First-principles data

r2SCAN gives a Ga atom (with a share of the trapped electrons; neighbours O at 1.89, 1.91 and 1.94 Å; nearest metal Zn at 2.55 Å; 1.39 Å from the defect) at an O vacancy (charge 0; the missing O was bonded to 2 In, 1 Ga and 1 Zn; nearest metals Ga at 1.4 Å, Zn at 1.6 Å, In at 2.5 Å, In at 2.9 Å and Ga at 3.1 Å) in amorphous InGaZnO4 of low density (5.53 g/cm³) (remark: not checked against measurements; a learned potential made the glass; with the core hole its sign may differ) an initial-state ΔBE(Ga 1s) vs. the Ga mean in the defect-free film of 0.20 eV and an initial-state Ga 1s core-level binding energy shift relative to the same atom in the defect-free structure of -0.07 eV.